Calculated properties

* clean Pt(111), one impact of a neutral 14.3 eV Xe atom, incidence angle 45° from the surface normal, impact parameters 1.40 and 1.12 Å to two top-layer Pt atoms, slab at 0 K: RPBE molecular dynamics (remark: not checked against measurements; one trajectory, not a mean) maximum penetration depth of Xe below the topmost surface atom (negative if above it) -1.55 Å, greatest recoil energy of any of the slab's atoms 2.52 eV